Computed values

r2SCAN predicts that beta-Ga$_2$O$_3$ (C2/m) containing 3.2×10²¹ yttrium atoms per cubic centimeter in place of 8.33% of its gallium atoms (neutral dopants in a periodic supercell, site with 6 O neighbours, lattice fixed at the undoped host's r2SCAN values, site symmetry m) (remark: not checked against measurements) has a mean Y nearest-neighbour bond length of 2.211 angstrom, a shortest distance from Y to an atom in its first coordination shell of 2.130 angstrom, a max. Y NN distance of 2.300 angstrom, a displacement Δr of Y relative to the host lattice site of 0.26 angstrom and a ⟨d$_{NN}$⟩ of the replaced atom in the pure host of 1.998 angstrom.